Calculated properties

PBEsol gives Mg3ZnO4 [Pm-3m] a relative energy vs. the Cmmm polymorph of -1.86 meV atom⁻¹.

rSCAN predicts that titanium monosilicide (TiSi) [#194] (remark: doubtful: it includes the strain energy of another functional's geometry) has a relative energy vs. the Cmmm polymorph of 112.1 meV atom⁻¹.